First-principles data

surface step ScBr2* + H* → ScBr* + HBr* on the Sc/Si-terminated (010) surface of ScSi, indexed with axes c < a < b | rev-vdW-DF2 (remark: this method missed its lab check; no saddle, and the path may rise further; the top lies below the separated reactants or products) | energy of the proposed path's top above the separately adsorbed reactants 3.03 eV
reaction MoI4* + H* → MoI3* + HI* on Mo/Si-terminated tetragonal MoSi2(110) | optB88-vdW//rev-vdW-DF2 (remark: the same calculation in rev-vdW-DF2 missed its lab check; no saddle, and the path may rise further) | energy of the proposed path's top above the separately adsorbed reactants 1.50 eV
reaction of adsorbed H2O with adsorbed I to form adsorbed HI and adsorbed OH on the Al-terminated (100) facet of NiAl | optB88-vdW//rev-vdW-DF2 (remark: the same calculation in rev-vdW-DF2 missed its lab check; a lower minimum lies just before the saddle; no saddle was found on the path) | energy of the proposed path's top above the separately adsorbed reactants 0.81 eV
Mo(NH2)I2* + H* → Mo(NH2)I* + HI* on the Mo/N-terminated β-Mo2N(001) surface | r2SCAN+rVV10//rev-vdW-DF2 (remark: the same calculation in rev-vdW-DF2 missed its lab check; the program warned about an electronic state; no saddle, and the path may rise further; the top lies below the separated reactants or products) | energy of the proposed path's top above the separately adsorbed reactants 1.99 eV
reaction HCl* + O* → OH* + Cl* on Al/Rh-terminated RhAl(110) | optB88-vdW//rev-vdW-DF2 (remark: the same calculation in rev-vdW-DF2 missed its lab check; no saddle, as the path falls straight to the products; the top lies below the separated reactants or products) | energy of the proposed path's top above the separately adsorbed reactants -0.08 eV